Within PBEsol, a single Cu adatom on Ta(110) with Mg in a quarter of its top layer (remark: not checked against measurements; the added element's arrangement is assumed) is found to have an exchange-mechanism migration barrier of the adatom at the surface of 1.027 eV.